Computed values

| Crystal | Space group | System | Theory | Substitution energy [eV] |
|---|---|---|---|---|
| IrCo2Ga | F-43m | Mn-on-Co substitution (next to 4 Co and 4 Ir), 1 out of 16 | PBEsol | -0.74 |